DFT-r2SCAN gives the Sr-Ag-Al compound SrAg2Al [R3m] a resistivity at 300 K of 17.6 μΩ cm.